We ran LDA on the (1 1 0) facet of Ni2AgSi (P4/mmm, tetragonal) (film 7.7 angstroms in thickness) and found that its work function is 4.83 eV. We ran SG4 on the (1 0 0) facet of YAuO (P4/nmm, tetragonal) (film 3.8 angstroms in thickness) and found that its electron affinity is 3.36 eV.